Q: What does r²SCAN+D4 give for ordered Cs2Se0.5S2.5 (Cm)?
A: The hole mass (harmonic mean over directions) is 3.479 m_e.